DFT results

Ni(PF3)(ads) on NiAl(100) with Al termination was studied in rev-vdW-DF2, where its minimum adsorbate–surface Ni–Al distance equals 2.31 Å, its minimum Ni-Ni bond length between adsorbate and surface equals 2.57 Å, its internal Ni-P bond length of the adsorbate equals 2.04 Å and its maximum F-P bond length within the adsorbate equals 1.59 Å.
Within r²SCAN+rVV10, the etch step *Ru + *I → RuI(g) (the Ru is an adatom, and takes I from the terrace) on Ru(0001) + 1.0 I nm⁻² (terrace) (simulation cell with a 1.01 nm² cross-section parallel to the surface) (remark: not checked against measurements; the open-shell product is less sure; the products lie above the transition state; the saddle covers only part of the step) is found to have an overall barrier height with desorption, max(E_j − E_i) for state j after state i of 6.03 eV.
Within r2SCAN meta-GGA, the Co impurity at a coherent Ir(111)–Ru(0001) interface (energetically preferred site, coverage of one solute per 0.77 nm², surface cells matched 1:1, misorientation 0°, Ru in-plane strains 0.5% and 0.5%) (remark: an idealized interface, with no sites tried inside the Ru) is found to have a smallest Co-Ir spacing around the Co solute of 2.69 Å, a Bader charge on the Co solute atom of 0.60 e, a Hirshfeld spin moment of the Co solute of 1.96 Bohr magnetons and a Voronoi polyhedral volume of the Co solute atom of 14.0 Å³.
A F–Zr defect pair (F_O–Zr_Al) in sapphire (Al2O3) (charge -1, spin 1/2, about C1 symmetry, nucleus: O with 4 Al at 1.86 to 1.99 Å, 3.27 Å from the atom with the most spin) was studied in r²SCAN on HSE06 geometries, where its ¹⁷O quadrupole coupling constant equals 2.29 MHz and its ∫(ρ↑ − ρ↓) dV over the atom's Voronoi cell equals 0.026 electrons.
the gas-phase dissociation Nb(O)HEt2⁻ (rearranged) → Nb(O)HEt⁻ (rearranged) + C2H5 was studied in ωB97M-V//ωB97X-D3(BJ) (remark: not checked against measurements), where its 0 K dissociation energy equals 2.58 eV.
Within r²SCAN+rVV10//rev-vdW-DF2, the splitting of surface-bound H2O2 into 2 surface-bound OH fragments on rhodium(111) with a pre-existing chlorine coverage of 6.0 atoms per nm² (1.01 nm² of surface per periodic cell) (remark: not checked against measurements; an adsorbed state may be short-lived; the slab's lower magnetic state isn't used) is found to have a surface reaction energy ΔE, each adsorbate in its own cell of -2.27 eV.
Within DD-RSH-CAM, Si at the Bi position (Si_Bi) in rhombohedral Bi2Se3 is found to have a nearest-neighbour Si–Se distance, charge state +1 of 2.29 Å and an off-center distance of the Si dopant, charge state +1 of 0.71 Å.
N3≡Ga• + SH near the polar-face SiO2/GaN interface (at a depth of 0.6 Å in GaN, measured from interface 1 between its Ga face (0001) and SiO2) was studied in HSE06 hybrid DFT (remark: one site in one model; the site was built around H, so may be tight; a lower structure may be missing; the passivant also bonds to other atoms; a nearby site is lower; a lower state of another sort isn't counted; its depth differs with its charge; not checked against measurements), where its binding energy (positive if bound) relative to a free SH radical, charge +1 before and after equals 0.06 eV, its binding energy (positive if bound) relative to a free SH radical, charge 0 before and after equals 2.77 eV, its E_bind (gas-phase SH radical reference, >0 = bound), E_F at midgap of GaN equals 1.45 eV and its energy released on binding a free SH radical, E_F at the CBM of GaN equals 2.77 eV.
Within PW6B95-D3(BJ)//ωB97X-D3(BJ), the gas-phase reaction Hf(CH3O)(MeCp)2(CH3) + cyclo[OSiH2OSiH2OSiH2] → Hf(OSiH2OSiH2OSiH2(cyclo[C(CH3)CHCHCHCH]))(CH3O)(MeCp)(CH3) (second reactant: a molecular model of a siloxane ring of three Si; surface modeled: silica) (remark: not checked against measurements; a far lower saddle may exist) is found to have a ΔH‡ (298 K, singlet path, vs. separated reactants) of 152.0 kJ mol⁻¹.
Within one-shot HSE06 on r²SCAN+rVV10 orbitals and geometries, a substrate-free ZrO2 film 6 cation layers thick, cut parallel to the (001) plane of the monoclinic P21/c crystal (p(2×1), clean surfaces, 1 La on Zr sites plus 1 H interstitial per 54 Å², dopants in the top cation layer) (remark: the same calculation in r2SCAN+rVV10 missed its lab check) is found to have a segregation energy relative to the film center (negative if favorable) of -2.164 eV per La.
Within r2SCAN meta-GGA, an O atom (bonded to 4 Zn; 3.30 Å from the defect) at an O vacancy (charge +2; the missing O was bonded to 1 In and 3 Zn; nearest metals Zn at 1.8 Å, In at 2.5 Å, Zn at 2.5 Å, Zn at 2.6 Å and In at 3.3 Å) in amorphous In-Zn mixed oxide with a molar In-to-Zn ratio of 1:2 (remark: not checked against measurements; a learned potential made the glass; includes a lasting rearrangement of the glass; without the cell's charged background, about 0.2 eV higher per unit of positive charge; with the core hole its sign may differ) is found to have an initial-state contribution to the O 1s binding energy shift from the average over O atoms in the defect-free film of 0.30 eV and an initial-state ΔBE(O 1s) vs. the same atom without the defect of 0.01 eV.
Within ωB97M-V//r²SCAN+rVV10, the reaction PH3(g) → PH2* + H* (dissociative adsorption) at two neighbouring top atoms (bare Si and bare Si) on otherwise H-terminated 4H-SiC(0001) (cell cross-section 0.98 nm² parallel to the surface) (remark: r2SCAN+rVV10 missed its lab check on barriers; a spin crossing wasn't calculated) is found to have an activation energy from the adsorbed state of 0.10 eV and a reverse barrier of 2.52 eV.